DFT results

With r2SCAN meta-GGA, we obtain for one fluorine atom captured by a single vacancy in Al in Fm-3m (nearest neighbors of F: 3 Al) a shortest F-Al distance of 1.95 Å and a distance of F from the nearest ideal Al site (a vacated one) of 1.55 Å.

Calculations on the reaction O-H* + HfCpCl3 → O-Hf(C5H5)Cl2* + HCl (HfCpCl3 = trichloro(cyclopentadienyl)hafnium) on amorphous SiO2 surface with an OH density of 4.1 nm⁻² (1.45 nm² periodic slab model) with r²SCAN+rVV10 (remark: one patch of a glass that a learned potential made; the slab has a lower form) yield a H-Cl distance at the transition state (a bond that the reaction forms) of 1.41 Å, a Hf-O distance at the transition state (a bond that the reaction forms) of 2.04 Å, a O-H distance at the transition state (a bond that the reaction breaks) of 1.41 Å, a Hf-Cl distance at the transition state (a bond that the reaction breaks) of 2.85 Å, a lower bound on the transition state's imaginary frequency of 234 cm-1 and a zero-point correction to the transition-state energy (relative to the separated reactants) of -0.08 eV.

Calculations on gaseous AlF3(NHMe2) with PBE0-D3(BJ) yield a Al-F distance (centre to ligand) of 1.660 Å, a Al-N distance (centre to ligand) of 1.980 Å, an intrinsic atomic orbital charge on the central Al of 1.62 e and a Bader charge on the central Al of 2.56 e.

Calculations on oxygen vacancy in amorphous In–Ga–O (In:Ga = 1:2) (electron chemical potential at the CBM, 32 sampled sites that can bind excess electrons) with HISS (remark: a learned potential made the glass; not checked against measurements) yield a share of sites whose stable charge is 0 of 78 % and a share of sites whose stable charge is +2 of 22 %.

With r2SCAN meta-GGA, we obtain for an O atom (bonded to 3 In and 1 Zn; 3.69 Å from the defect) at interstitial H (charge -1; as a hydroxyl; nearest metals Zn at 2.4 Å, Zn at 2.6 Å, Zn at 2.7 Å, Zn at 2.7 Å and Zn at 2.9 Å) in amorphous In-Zn oxide (In:Zn = 1:1) (remark: not checked against measurements; a learned potential made the glass; it may ionize in a larger cell; metals trap two of the electrons, and in HSE06 such forms are almost never as stable as charge +1; includes a lasting rearrangement of the glass; without the cell's charged background, about 0.2 eV higher per unit of positive charge; with the core hole its sign may differ) an initial-state O 1s binding-energy shift (relative to its element's mean in the defect-free film) of -0.18 eV and an initial-state O 1s binding-energy shift (relative to the same atom without the defect) of -0.07 eV.

With r²SCAN+rVV10//rev-vdW-DF2, we obtain for the reaction 2 Ir(acac)3(g) + 9 Al(N(CH3)2)3(g) → Ir2Al9(s) + 15 CH3NCH2(g) + 12 C2H4(g) + 12 HCN(g) + 12 CO(g) + 45/2 H2(g) + 6 CH4(g) (acac: acetylacetonate) (remark: this method missed its lab check, putting depositions too far uphill) an electronic reaction energy of 67.63 eV, a reaction free energy with each gas at 1 bar (200 °C) of 9.78 eV, a reaction free energy with each gas at 1 bar (300 °C) of -0.41 eV and a reaction free energy with each gas at 1 bar (400 °C) of -10.59 eV.

With r²SCAN+rVV10, we obtain for a shorted capacitor of polar (Pca21) Hf0.5Zr0.5O2 (001) between W(111) electrodes (8 cation planes thick, ordered alloy, bcc W strained to fit the film, abrupt single-domain model, polarization counted from cubic fluorite) (remark: not checked against measurements) a lower principal strain of the electrode to fit the film (positive if tensile) of -6.7 % and a higher principal strain of the electrode to fit the film (positive if tensile) of -1.3 %.

Calculations on cobalt hopping between interstitial positions in Si (path: the lowest for long-range travel, charge 0) with HSE06 hybrid DFT yield a migration barrier of 0.17 eV.

Calculations on CH2CH* → C2H2* + H* on Mo(110) with harmonic transition-state theory on RPBE//rev-vdW-DF2 (remark: the saddle is mainly another motion than the bond's breaking) yield a log10 of the forward rate constant in s⁻¹ (200 °C) of 12.3, a log10 of the forward rate constant in s⁻¹ (300 °C) of 12.3, a log10 of the forward rate constant in s⁻¹ (400 °C) of 12.4 and a log10 of the backward rate constant in s⁻¹ (300 °C, per site at unit coverages) of 2.3.

Calculations on Ruddlesden-Popper-type Ca2TiO4 ((001)-oriented film under +2% biaxial strain, space group P42/ncm) with r²SCAN+rVV10 (remark: not checked against measurements) yield a mean bond length of Ca of 2.432 Å, a shortest bond of Ca of 2.236 Å, an effective coordination number of Ca of 6.4, a largest displacement of Ca from its ideal site of 0.14 Å, a mean bond length of Ti of 1.952 Å and a shortest bond of Ti of 1.939 Å.

With r2SCAN meta-GGA, we obtain for a Ga atom (neighbours O at 1.86, 1.87, 1.94, 1.95 and 2.21 Å; nearest metal Ga at 2.73 Å; 2.01 Å from the defect) at an O vacancy holding one H (charge 0; as H on metal; the missing O was bonded to 2 Ga and 1 Zn; nearest metals Ga at 1.9 Å, Ga at 2.0 Å, Zn at 2.1 Å, Ga at 2.6 Å and Zn at 3.1 Å) in amorphous ternary oxide containing gallium and zinc in a mole ratio of 2 to 1 (remark: a learned potential made the glass; this form is never the stable one in HSE06) a net s spin on the atom (in its PAW sphere) of 0.005 electrons, a net p spin on the atom (in its PAW sphere) of 0.004 electrons and a net d spin on the atom (in its PAW sphere) of 0.002 electrons.

With DFT (PBEsol), we obtain for a substitutional antimony impurity at the gallium site (SbGa) in AsGa (defect charge +1, spin magnetic moment 1 μ_B) (remark: from a small supercell, whose images affect the defect strongly) a distance from Sb to As (the 4 nearest As) of 2.67 Å and a stretching force constant between Sb and As (the 4 nearest As) of 5.3 eV/Å².